r2SCAN+rVV10 run on hexagonal NaNbSe2 (P63/mmc) finished: maximum directional lattice thermal conductivity at 300 K from the Boltzmann transport equation with r2SCAN = 12.63 W/m-K
DFT-r2SCAN run on rhombohedral Sc4ZnAl3 (R-3m), (12-38)-oriented surface finished: γ_surf = 1.51 J/m²
DFT-r2SCAN run on trigonal NbMoGaC (P-3m1), elements: Mo and Nb finished: lowest E_f(Mo_Nb + Nb_Mo) = 0.06 eV
DFT-HSE06 run on tetragonal Ca2ZnAsN (P4/mmm) finished: calculated density = 4.19 g cm⁻³, energy above the lowest-energy combination of other phases = 76 meV/atom
r2SCAN+rVV10 run on triclinic Rb4In2S5 (P-1) finished: bulk modulus B_0 = 22 GPa
PBE0 run on Mg2TaN3 (Cmc21) finished: calculated bandgap = 4.97 eV
Boltzmann equation in r2SCAN+rVV10 run on trigonal ordered CdSe0.8S0.2 (P3m1) finished: ratio of maximum to minimum directional lattice thermal conductivity at 300 K from the Boltzmann transport equation with the r2SCAN functional = 1.25, lattice thermal conductivity along the least conductive direction at 300 K (BTE, r2SCAN) = 3.84 W/m-K, average frequency-normalised phonon broadening at 300 K from r2SCAN including dispersion interactions = 2.4 %, Tr(κ_L)/3 at 300 K from DFT (r2SCAN) and the Boltzmann transport equation = 4.47 W/m-K
r2SCAN+rVV10 run on Ca4Fe9O17 (C2) finished: calculated density = 4.49 g cm⁻³, energy above the lowest-energy combination of other phases = 17 meV/atom, E_coh per atom = 5.53 eV atom⁻¹, DOS(E_F) = 0.18 per eV per atom
DFT-HSE06 run on monoclinic CuAs2O6 (C2/m) finished: calculated bandgap = 3.65 eV
DFT-HSE06 run on MgCd4Te5 (I-4m2) finished: calculated minimum vertical gap between the valence and conduction bands = 1.85 eV, calculated SOC-corrected band gap = 1.56 eV
HSE06 with independent particles, at long wavelengths run on monoclinic BiMoSbO6 (C2), wavelength: 248 finished: HSE06 independent-particle refractive index in the long-wavelength limit = 2.19, zero-frequency IPA birefringence from the HSE06 band structure = 0.091
DFT-r2SCAN run on Ti4GaC2 (P63/mmc) finished: bulk modulus B_0 = 150 GPa